First-principles data

Calculations on VAgZn2 (P4/mmm) (lattice parameters set to VAgAl2 values) with r2SCAN yield a ρ0λ within the basal plane of 11.86 10⁻¹⁶ Ω m² and a ρλ along the c-axis of 14.36 10⁻¹⁶ Ω m².